Computed values

* KBaAs [F4̄3m, #216]: PBEsol+D3(BJ) (remark: without LO-TO splitting) highest zone-center phonon 141 cm-1
* Sn₂PtS₆ [P3̄m1, #164], on the lattice of Sn2PtSe6: rVV10 lowest optical phonon at the zone centre (negative if imaginary) 14.97 cm⁻¹
* Pb3Sn2SeTe4 [R-3m]: PBEsol0 volume 31.4 Å³/atom
* CaSc₂PdPt [Cmcm, #63]: PBEsol density of states within about 0.2 eV of the Fermi level 0.714 states/eV per atom